First-principles data

* Fe<sub>3</sub>PbTe<sub>2</sub> [P6<sub>3</sub>/mmc]: DFT-HSE06 average DOS within approximately ±0.4 eV of the Fermi level 0.253 states/eV per atom, DOS spin polarization near E<sub>F</sub> -30.31 %, maximum site-projected spin moment 3.255 μ_B
* Ni<sub>6</sub>Al<sub>5</sub>Si [Cmmm]: DFT-HSE06 average DOS within approximately ±0.4 eV of the Fermi level 0.266 states/eV per atom
* Pd<sub>3</sub>Pt<sub>2</sub>Ni<sub>3</sub> [R3m], spins ferromagnetic: rMS-RPBEl average DOS within approximately ±0.4 eV of the Fermi level 0.838 states/eV per atom, DOS spin polarization near E<sub>F</sub> -29.10 %, maximum site-projected spin moment 1.016 μ_B
* Ni<sub>3</sub>GeTe<sub>2</sub> [P6<sub>3</sub>/mmc]: r²SCAN+rVV10 average DOS within approximately ±0.4 eV of the Fermi level 0.540 states/eV per atom
* MoGe2 [Pnma]: HSE12 average DOS within approximately ±0.4 eV of the Fermi level 0.069 states/eV per atom
* Pd<sub>5</sub>AuCu<sub>8</sub> [Amm2]: SCAN average DOS within approximately ±0.4 eV of the Fermi level 0.399 states/eV per atom
* Nb<sub>2</sub>VN<sub>3</sub> [Cm], +1.2% uniaxial strain along [100]: optB86b-vdW average DOS within approximately ±0.4 eV of the Fermi level 0.294 states/eV per atom
* Fe<sub>2</sub>AgGa<sub>3</sub> [P4/mmm], no spin: DFT-HSE06 average DOS within approximately ±0.4 eV of the Fermi level 0.365 states/eV per atom
* Ti<sub>8</sub>AgPdZn<sub>2</sub> [I4/mmm], +1% uniaxial strain along [001]: optB86b-vdW average DOS within approximately ±0.4 eV of the Fermi level 0.820 states/eV per atom
* MoGeO4 [P-421m]: DFT-r2SCAN average DOS within approximately ±0.4 eV of the Fermi level 0.172 states/eV per atom, DOS spin polarization near E<sub>F</sub> 91.60 %, maximum site-projected spin moment 1.762 μ_B
* CoAu<sub>2</sub>Ni<sub>3</sub>Si<sub>6</sub> [P4mm]: vdW-DF2 average DOS within approximately ±0.4 eV of the Fermi level 0.416 states/eV per atom
* C6H12AgN2O8 [No. 2]: HSE06+D3(BJ) average DOS within approximately ±0.4 eV of the Fermi level 0.097 states/eV per atom
* Cu2In [Pnma]: DFT-r2SCAN average DOS within approximately ±0.4 eV of the Fermi level 0.246 states/eV per atom
* BaSrCa<sub>2</sub>Zn<sub>4</sub>Ge<sub>4</sub> [C2/m], on the lattice of BaSrCa2Zn4Sn4: DFT-PBEsol (remark: doubtful) average DOS within approximately ±0.4 eV of the Fermi level 0.254 states/eV per atom
* niobium(IV) selenide (NbSe<sub>2</sub>) [P6<sub>3</sub>mc], +0.5% uniaxial strain along [11-20]: BEEF-vdW average DOS within approximately ±0.4 eV of the Fermi level 0.748 states/eV per atom
* MnPd11 [Immm], +0.8% biaxial strain in the (001) plane: DFT-r2SCAN (remark: not the ground state) average DOS within approximately ±0.4 eV of the Fermi level 1.114 states/eV per atom, DOS spin polarization near E<sub>F</sub> -20.83 %, maximum site-projected spin moment 4.226 μ_B